First-principles data

With GGA-PBEsol, we obtain for the band of the O-H stretch of OH bonded to Hf (one mode per cell) at the reacting site before the step OH* + CF3COOH → O2CCF3* + H2O on hydroxylated monoclinic HfO2(-111), with 2.3 terminal OH and 2.3 bridging OH per nm² (1.3 nm² cell) (remark: not checked against measurements) an IR intensity per cell with the field normal to the surface of 10 km/mol.
Calculations on SiH2I2 adsorbed on Ni/Si-terminated NiSi(111) with r2SCAN+rVV10//rev-vdW-DF2 (remark: the same calculation in rev-vdW-DF2 missed its lab check on binding energies; some starts fell apart, so it may be short-lived) yield a Gibbs adsorption energy within the harmonic approximation at 200 °C and 10 Pa of 0.55 eV, a Gibbs adsorption energy within the harmonic approximation at 300 °C and 10 Pa of 0.80 eV and a Gibbs adsorption energy within the harmonic approximation at 400 °C and 10 Pa of 1.05 eV.
With HSE06 + Boltzmann transport with a constant mean free path, we obtain for CaIn [I4/mmm, #139] (geometry optimized at the r²SCAN level) (remark: not checked against measurements) a transverse orbital magnetoresistance Δρ/ρ at Bλ = 100 T nm (averaged over three axes) of 1.5 %, a transverse orbital magnetoresistance Δρ/ρ at Bλ = 1000 T nm (averaged over three axes) of 33 %, a relative resistivity change from orbital motion in a longitudinal magnetic field, averaged over three axes at Bℓ = 100 T nm of 0.81 % and a relative resistivity change from orbital motion in a longitudinal magnetic field, averaged over three axes at Bℓ = 1000 T nm of 13 %.
With HISS, we obtain for a Rh_i center in 4H-SiC (M_tot = 2 μ_B at q = +1, M_tot = 1 μ_B at q = 0, metastable state at q = 0) (remark: the spin is unsure; the carrier changes its orbital on the way; other motions may carry the capture; one vibration describes it poorly; such barriers missed their lab check, and real ones can be far lower) a Marcus hole-capture barrier, q = 0 of 0.11 eV.
With r2SCAN+rVV10, we obtain for an inhibitor layer of hexanethiol (bound by HexSH → C6H13S* + ½ H2) on Ru (0001), bare (surface cell area 1.57 nm², 0.6 molecules nm⁻²) an E_vac − EF of 4.26 eV.
With r2SCAN + T-matrix and Boltzmann transport, we obtain for a Co_Al center in sapphire (Al2O3) (charge state 0, defect concentration 1×10²⁰ cm⁻³, orientational average) (remark: this method missed its lab check) a κ_lat at room temperature with boundary scattering (L = 20 nm) of 12.6 W/m·K, a κ_lat at room temperature with boundary scattering (L = 100 nm) of 21.0 W/m·K and a κ_lat at room temperature with boundary scattering (L = 1000 nm) of 31.0 W/m·K.
With RPA@PBEsol//r2SCAN+rVV10, we obtain for MeNH2 adsorbed on bare W(110) (non-dissociative adsorption, θ = 0.88 nm⁻²) (remark: not checked against measurements) a ΔE_ads (negative means binding) of -1.34 eV.
Calculations on a 3-atom Ni nanocluster on the CH3-capped Si(111) surface, one CH3 per top Si atom (non-reacted adsorption configuration) with r2SCAN+rVV10 (remark: this method missed its lab check; an atom lies within the surface; may include a change of the surface itself; the flat form isn't level) yield an energy of the heaped or upright form less the flat-lying form of 1.53 eV.
With r2SCAN meta-GGA, we obtain for the (H_i–H_i) defect complex in wurtzite BeO [P63mc, #186] (most stable configuration of each charge state) (remark: the pair may not be bound; not checked against measurements) a P_min (q = -2, EF at VBM), lowest principal value of the elastic dipole tensor Pij (P > 0 for expansion) of 13.3 eV, an intermediate principal double-force moment of the defect (elastic dipole, positive = expansive), charge -2, Fermi level at the top of the valence band of 22.1 eV and a largest elastic dipole eigenvalue at charge -2, Fermi energy at the valence-band maximum (positive if the lattice expands) of 22.1 eV.
With B2GP-PLYP-D3(BJ)//ωB97X-D3(BJ), we obtain for the gas-phase dissociation AlMe(PH3) → Al(PH3) + CH3 (remark: not checked against measurements) a 0 K bond dissociation energy of 2.79 eV.
With rev-vdW-DF2, we obtain for decomposition of adsorbed Al(CH3)I to adsorbed AlI and adsorbed CH3 on the Mo(110) surface (remark: this method missed its lab check; an adsorbate has partly split; a pose with a barely broken bond is lower; no saddle, as the path falls straight to the products) an Ea along the proposed path (from the adsorbed reactant) of 1.15 eV.
Calculations on the gas-phase dissociation AlCl3(PMe3)⁻ (in loosely held pieces) → AlCl3⁻ + PMe3 with ωB97M-V//ωB97X-D3(BJ) (remark: not checked against measurements; the ion is at best metastable; a dipole-bound anion wouldn't show in this basis) yield a dissociation energy D_0 of 0.29 eV.
With r2SCAN-D4//ωB97X-D3(BJ), we obtain for the gas-phase dissociation GaCl2(StBu) → GaCl2 + StBu (remark: not checked against measurements) a 0 K bond dissociation energy of 3.24 eV.
Calculations on a Ru_Y center in rhombohedral YOF [R-3m, #166] with r2SCAN meta-GGA (remark: the spin is unsure) yield an unpaired electron number in the q = +3 state of 2, an unpaired electron number in the q = +2 state of 1, an unpaired electron number in the q = +1 state of 0.0, an unpaired electron number in the q = 0 state of 3, an unpaired electron number in the q = -1 state of 2 and an unpaired electron number in the q = -2 state of 1.
With ωB97M-V/SMD//B3LYP-D4 with no outer waters, we obtain for [HfF(OH)4(H2O)]⁻ in aqueous solution (six-coordinate octahedral, total spin 0) a highest occupied molecular orbital (HOMO) energy of -10.293 eV, a lowest virtual orbital energy εL (possibly a diffuse state) of 0.745 eV, a solvation free energy (continuum model) of -375.4 kJ mol⁻¹ and a dipole moment about the center of mass of 10.73 D.
Calculations on tricarbonyl(trimethylenemethane)ruthenium adsorbed on a full inhibitor layer of butyl(dimethylamino)dimethylsilane (bound by SiMe2(nBu)(NMe2) + H* → SiC6H15* + C2H7N; 2.1 per nm²) on amorphous SiO2 with 4.1 OH per nm² (1.45 nm² cell) with HSE06-D3(BJ)//r2SCAN+rVV10 (remark: not checked against measurements; one patch of a glass that a learned potential made; the slab has a lower form) yield a non-dissociative adsorption energy (negative if bound) of -0.45 eV.
With ωB97M-V//ωB97X-D3(BJ), we obtain for the gas-phase dissociation In(acac)3⁻ → In(acac)2 + acac⁻ (acac: acetylacetonato) (remark: not checked against measurements) a dissociation energy D_0 of 1.32 eV.
With ωB97M-V//ωB97X-D3(BJ), we obtain for gas-phase fragmentation of the NiO(OH)⁻ anion to O⁻ and neutral Ni(OH) (remark: not checked against measurements) a dissociation energy D_0 of 5.00 eV.
With HSE06 on r2SCAN geometries, we obtain for an In atom (bonded to 5 O at 2.08 to 2.20 Å) in amorphous mixed oxide of indium, gallium and zinc in the atomic proportions 1:3:2 (pristine, quenched model 7) (remark: such values missed their lab check, which had only other elements; a learned potential made the glass) a ¹¹⁵In C_Q of 221 MHz.
With scalar-relativistic LDA, we obtain for an isolated pair of neutral As and Zr atoms (lowest electronic state found, classical scattering by the repulsive part of the potential, by centre-of-mass energy) (remark: not checked against measurements) a momentum-transfer cross section at 100 eV of 4.45 Å², a momentum-transfer cross section at 300 eV of 2.75 Å², a momentum-transfer cross section at 1000 eV of 1.47 Å² and a momentum-transfer cross section at 3000 eV of 0.787 Å².
Calculations on the reaction O-H* + Mo(NtBu)2(NMe2)2 → O-Mo(NtBu)2(NMe2)* + HNMe2 (Mo(NtBu)2(NMe2)2 = bis(tert-butylimido)bis(dimethylamido)molybdenum) on amorphous TiO2 with 4.1 OH per nm² (1.46 nm² cell) with r2SCAN+rVV10 (remark: not checked against measurements; one patch of a glass that a learned potential made) yield an adsorbed-product state energy with respect to the isolated reactants of -2.63 eV, an E(separated products) − E(separated reactants) of -0.93 eV and an energy of desorption of the volatile product of 1.70 eV.
Calculations on an O atom (bonded to 1 In and 3 Zn; 2.46 Å from the defect) at an O vacancy holding two H (charge +2; as one H on metal and a hydroxyl; the missing O was bonded to 1 In, 2 Ga and 1 Zn; nearest metals Ga at 1.7 Å, Ga at 2.2 Å, In at 2.4 Å, Zn at 2.5 Å and Zn at 3.6 Å) in amorphous mixed oxide of indium, gallium and zinc in the atomic proportions 1:2:1 with LAK on r2SCAN geometries (remark: such values missed their lab check; a learned potential made the glass) yield a ¹⁷O quadrupolar coupling constant C_Q of 1.41 MHz.
Calculations on the reaction Mg* + MoF6(g) → [1 Mo in Mg's place, with 4 F adsorbed]* + MgF2(g) at a top Mg atom (originally bonded to 5 O) on clean MgO(100) (cell area 1.41 nm²) with HSE06-D3(BJ)//r2SCAN+rVV10 (remark: not checked against measurements) yield a ΔE of the conversion reaction of -2.29 eV.
Calculations on an O atom (bonded to 3 Ga at 1.88 to 1.93 Å) in a-InGaZnO4 at a low density of 5.53 g/cm³ (pristine, quenched model 7) with r2SCAN with semicore states (remark: such values missed their lab check; a learned potential made the glass) yield a ¹⁷O quadrupolar coupling constant C_Q of 5.14 MHz.